Calculated properties

SnPF (P3m1, #156), at the lattice parameters of SnAsF by PBE+D3(BJ) => mean distance to the nearest neighbour 2.556 Å, mean distance from the P site to its 3 nearest neighbours 2.532 Å
Mo2Ta3 (Fmmm, #69), at the lattice parameters of W3Mo2 by DFT-PBEsol => mean distance to the nearest neighbour 2.677 Å, mean distance from the Ta site to its 8 nearest neighbours 2.746 Å
Nb4CN3 (P-3m1, #164), under uniaxial strain of +1.5% in the [0001] direction, other dimensions fixed by DFT-PBEsol => mean distance to the nearest neighbour 2.193 Å, shortest distance from N to its first shell of neighbours 2.200 Å, longest distance from N to its first shell of neighbours 2.307 Å
NiSbS3, sheet by DFT-PBE => mean distance to the nearest neighbour 2.361 Å, height between the outermost atoms 2.884 Å, lattice constant a 6.326 Å, mean distance from the Sb site to its 4 nearest neighbours 2.702 Å
tetragonal TiPbO3 (P4mm, #99), at the lattice parameters of BaTiO3 by DFT-PBEsol => mean distance to the nearest neighbour 2.018 Å, mean distance from the Pb site to its 12 nearest neighbours 2.854 Å
NbLuSe4, freestanding sheet, uniaxially strained in-plane by +1.5%, normal to a shortest lattice vector, remaining dimensions unchanged by DFT-PBE => mean distance to the nearest neighbour 2.640 Å, height between the outermost atoms 3.187 Å, shortest distance from Se to its first shell of neighbours 2.599 Å, longest distance from Se to its first shell of neighbours 2.814 Å
ordered WGe0.2Si1.8 (Imm2, #44), under uniaxial strain of -3.6% in the [010] direction, other dimensions fixed by DFT-PBEsol => mean distance to the nearest neighbour 2.575 Å, shortest distance from W to its first shell of neighbours 2.559 Å, longest distance from W to its first shell of neighbours 2.672 Å
CoSb2S4, sheet by DFT-PBE => mean distance to the nearest neighbour 2.542 Å, height between the outermost atoms 9.012 Å, lattice constant a 3.741 Å, mean distance from the S site to its 3 nearest neighbours 2.526 Å
TiGeSi (Fdd2, #43), biaxially strained by +1.6% in the (001) plane, cell otherwise fixed by DFT-PBEsol => mean distance to the nearest neighbour 2.610 Å, shortest distance from Ge to its first shell of neighbours 2.611 Å, longest distance from Ge to its first shell of neighbours 2.848 Å
Co4V4N (Imm2, #44), under uniaxial strain of -3% in the [010] direction, other dimensions fixed by DFT-PBEsol => mean distance to the nearest neighbour 1.991 Å, shortest distance from N to its first shell of neighbours 1.815 Å, longest distance from N to its first shell of neighbours 1.921 Å
MnLi2SiO4 (Fmm2, #42), biaxially strained by +1% in the (100) plane, cell otherwise fixed by DFT-PBEsol => mean distance to the nearest neighbour 1.782 Å, shortest distance from O to its first shell of neighbours 1.655 Å, longest distance from O to its first shell of neighbours 1.655 Å
half-Heusler BiPtDy, biaxially strained by +1% in the (001) plane, cell otherwise fixed by DFT-PBE => mean distance to the nearest neighbour 2.955 Å, shortest distance from Dy to its first shell of neighbours 2.955 Å, longest distance from Dy to its first shell of neighbours 2.955 Å